Calculated properties

| compound | space group | method | relative excess of N(E) just below E_F over N(E) just above [%] | electronic density of states N(E) just above or just below E_F, whichever is smaller [per eV per atom] |
|---|---|---|---|---|
| tetragonal Mo5Si3 | I4/mcm | r2SCAN | -27 | 0.43 |
| AlIrCa4Si2 | I4/mcm | r2SCAN | -29 | 0.25 |
| ReW2Si | P42/mmc | r2SCAN | -7 | 0.43 |
| IrMgY4Si2 | I4/mcm | r2SCAN | 18 | 0.40 |